First-principles data

NiAs-type manganese monotelluride / r2SCAN+rVV10 / net magnetization: 0.00 μ_B/atom
CuKF4 (space group I4/mcm) / HSE06+D3 / net magnetization: 0.00 μ_B/atom
Co2BaKO4 (space group I-4) / HSE / net magnetization: 0.12 μ_B/atom
Ti2RhSi2 (space group P4/mbm) / r²SCAN / net magnetization: 0.00 μ_B/atom
NiKPS4 (space group I4/mcm) / r²SCAN / net magnetization: 0.00 μ_B/atom
Zr2NaN3 (space group P-3m1) / r²SCAN / net magnetization: 0.00 μ_B/atom
TlPO3 (space group P-31c) / r2SCAN+rVV10 / net magnetization: 0.00 μ_B/atom
Rh2TaB2 (space group P31) / GGA-PBE / net magnetization: 0.00 μ_B/atom